[HSE06 hybrid DFT] GaZn2La3 (P4/mmm): electronic density of states near the Fermi level (within about 0.4 eV) = 0.774 states/eV per atom
[r2SCAN meta-GGA] Al2S2Se (Cc) (remark: without LO-TO splitting): highest Γ-point phonon frequency = 504 cm⁻¹
[DFT (PBEsol)] In7PAs6 (R3m): G_VRH = 26.92 GPa, Young's modulus (Voigt–Reuss–Hill average) = 69.76 GPa, C11 = 98.59 GPa, C12 = 39.32 GPa, C13 = 32.89 GPa, C33 = 104.9 GPa
[AM05] Mg2CdZnO4 (I-42m): C13 = 110.0 GPa, C33 = 130.2 GPa, C44 = 62.95 GPa, VRH Poisson's ratio = 0.364, longitudinal wave speed cL in a polycrystal = 6.047 km s⁻¹, aggregate shear-wave velocity VS = 2.795 km s⁻¹
[SOGGA] V4NbZr3Ge4 (I4mm): electronic density of states near the Fermi level (within about 0.4 eV) = 0.506 states/eV per atom
[SevenNet-l3i5 (machine-learned potential)] ZnNi2Ga (P4/mmm) (remark: doubtful: it relaxed to a cell whose proportions differ from the given one's by over 8%): frequency of the lowest Γ-point optical mode (negative values denote imaginary frequencies) = 111.2 cm⁻¹
[HSE06 hybrid DFT] Ag2MgSr3 (P4/mmm): theoretical VBM–CBM gap = 0.00 eV
[HSE06 hybrid DFT] ZrAg3Y3Te8 (R-3m): theoretical VBM–CBM gap = 1.05 eV